DFT results

[r2SCAN+rVV10] BuPO3H2 adsorbed on amorphous SiO2 with 4.1 OH per nm², associative (non-dissociative) adsorption at 0.69 nm⁻² (remark: one small patch, and a learned potential made the glass; the surface is metastable, as it has a lower form): energy cost of deforming the surface to its adsorbed geometry = 0.23 eV, adsorbate strain energy (distortion/interaction analysis) = 0.14 eV, interaction energy of the deformed adsorbate and surface = -1.96 eV, E_ads,nl (nonlocal dispersion part of the adsorption energy) = -0.50 eV